rev-vdW-DF2 on r2SCAN+rVV10 geometries gives one HCl molecule on free-standing nanoporous graphene (one C6 ring removed, 6 edge atoms each passivated by one H) (remark: r2SCAN+rVV10 missed its lab check on the few such cases measured; partly strain, at r2SCAN+rVV10's lattice constant) a permeation transition-state energy relative to the gas phase of 2.24 eV and an energy barrier E_b for crossing the membrane from the physisorption well of 2.47 eV.
RPBE-D3(0) on r2SCAN+rVV10 geometries gives one CO2 molecule on free-standing monolayer h-BN with a ten-atom hole (two fused rings) whose 8 rim atoms each carry one H (the relaxed defect's two sides differ, and one is called the upper) (remark: r2SCAN+rVV10 missed its lab check on the few such cases measured; partly strain, at r2SCAN+rVV10's lattice constant; only a gas that has settled in a well meets a barrier) a permeation transition-state energy relative to the gas phase of -0.098 eV.